Computed values

Sr4Ba4SiGe3 in P-43m; r2SCAN-L (remark: doubtful: the gap is so narrow that the bands may be inverted); effective mass of electrons 1.07 m0
SrGeF6 in R-3m; LDA; effective mass of electrons 0.55 m0
BiAsSe3 in R3m; LDA; effective mass of electrons 0.20 m0
AlHgCdAgTe4 in I-4; PBEsol; effective mass of electrons 0.05 m0
Pt2HfS2Se4 in C2/m; HISS+SOC (remark: doubtful); effective mass of electrons 0.70 m0
PbCsBr3 in Cmcm; r2SCAN+D3(BJ); effective mass of electrons 0.64 m0
GaBiTeO6 in P312; r2SCAN; effective mass of electrons 0.50 m0
HgZn3Te4 in Pmm2; HSE06; effective mass of electrons 0.09 m0